NbPdGa (I4mm), (110) surface, 10.2 Å film by DFT-r2SCAN → work function Φ 4.26 eV
Ca2In6Mg, slab model of the (10-10) surface, approximately 11 Å thick, indexed in the ordered unit cell, with Tl on the outermost In sites by DFT (LDA) → DOS within ~0.2 eV of EF 0.429 states/eV per atom
MgCuP (F-43m), (110) surface, 8.2 Å film by DFT-PBEsol → electron affinity (EA) 3.24 eV
Ti2Ga (Cmcm), (001) surface, 11.3 Å film by mBEEF → DOS within ~0.2 eV of EF 1.246 states/eV per atom
AlCoNb (I4mm), substitutional Ta impurity at the Nb site, substituted fraction x = 1/9 by PBEsol+DMFT → largest screened d-shell local moment in the paramagnetic phase 0.363 μB, largest instantaneous d-shell magnetic moment 1.744 μB
FeHf2Sn2Zr4 (Amm2) by DFT-PBEsol → ΔEf -0.41 eV per atom
BeI3Rb (C2/m), (0 0 1)-oriented surface, 6.0 Å thick film by HISS → E_vac − E_VBM 6.82 eV
Ba2Ca7 (P-31m), (0001)-oriented surface, 9.7 Å thick film by optB88-vdW → surface energy 0.63 J/m2